First-principles data

| Compound | Case | Theory | Remark | Mean length of the stretching bonds [Å] |
|---|---|---|---|---|
| Si(100)-(2×1) surface made up of H–Si–Si–NH2 dimers with all NH2 groups on one side of the row | band of the antisymmetric Mo-O stretch of O bonded to Mo (one mode per cell) at the reacting site after the step N-H* + MoO2Cl2 → N-MoO2Cl* + HCl, simulation cell of 1.2 nm² | rev-vdW-DF2 | the product may have lower forms | 1.714 |
| amorphous SiO2 with 4.1 OH per nm² | band of the O-H stretch of OH bonded to Si (2 modes per cell) at the reacting site before the step O-H* + SiH2I2 → O-SiH2I* + HI, 1.5 nm² cell | GGA-PBEsol | one small patch, and a learned potential made the glass | 0.970 |
| fluorinated β-Ga2O3(010), with 2.9 terminal F and 8.7 bridging F per nm² | band of the Ga-F stretch of F bonded to Ga (4 modes per cell), 1.4 nm² cell | rev-vdW-DF2 | - | 1.764 |
| otherwise H-covered 3C-SiC(001)-2×1 | band of the C-H stretch of CH bonded to C and Si (2 modes per cell) at the reacting site after the step C2H2(g) → C2H2* (at the two atoms of one dimer (bare Si and bare Si)), simulation cell of 1.5 nm² | GGA-PBEsol | the product may have lower forms | 1.102 |